HgWO4 (space group C2/c) by r²SCAN, averaged at 300 K => average hole effective mass 1.33 m0
LiSn(CN2)N (space group P3m1, #156) by a calculation of effective masses (r²SCAN on HSE06's structure, without spin-orbit coupling) => average hole effective mass 4.15 m0, electron DOS mass 0.37 m0, m*_e along the lightest axis 0.20 m0, electron effective mass in the heaviest direction 1.53 m0, energy of the next band above the CBM at the same k-point, relative to the CBM 5.00 eV, hole DOS mass 7.96 m0
SnGe2O6 (space group P-31m) by a calculation of effective masses (r²SCAN on HSE06's structure, without spin-orbit coupling) => average hole effective mass 3.81 m0, electron DOS mass 0.23 m0, m*_e along the lightest axis 0.24 m0, electron effective mass in the heaviest direction 0.24 m0, energy of the next band above the CBM at the same k-point, relative to the CBM 5.00 eV, hole DOS mass 17.36 m0
LiBaSb (space group P63/mmc) by r²SCAN+rVV10, averaged at 300 K => average hole effective mass 0.428 m0
ZrIrBi (space group F-43m, #216) by r²SCAN+D4, averaged at 300 K => average hole effective mass 0.55 m0
Hg7As6O18 (space group R32, #155) by r²SCAN, averaged at 300 K => average hole effective mass 4.50 m0
Lu3InO6 (space group R-3, #148) by r²SCAN, averaged at 300 K => average hole effective mass 3.93 m0
LuCu4Se2I3 (space group P3m1, #156) by a calculation of effective masses (r²SCAN on HSE06's structure, without spin-orbit coupling) => average hole effective mass 1.386 m0, electron DOS mass 0.291 m0, m*_e along the lightest axis 0.201 m0, electron effective mass in the heaviest direction 0.975 m0, energy of the next band above the CBM at the same k-point, relative to the CBM 1.13 eV, hole DOS mass 2.307 m0
Bi2InS4Cl (space group C2/m, #12) by r²SCAN, averaged at 300 K => average hole effective mass 0.77 m0
SnAsI (space group Pnma, #62) by r²SCAN, averaged at 300 K => average hole effective mass 0.77 m0
AlAsO4 (aluminium arsenate) (space group I-4, #82) by a calculation of effective masses (r²SCAN on HSE06's structure, without spin-orbit coupling) => average hole effective mass 10.35 m0, electron DOS mass 0.56 m0, m*_e along the lightest axis 0.55 m0, electron effective mass in the heaviest direction 0.58 m0, energy of the next band above the CBM at the same k-point, relative to the CBM 3.99 eV, hole DOS mass 14.90 m0
Ca3Sb2I6 (space group R-3m, #166) by r²SCAN, averaged at 300 K => average hole effective mass 2.61 m0